r²SCAN+U run on (211) inverse spinel NiGa₂O₄ surface (#74) finished: γ_surf = 1.68 J m-2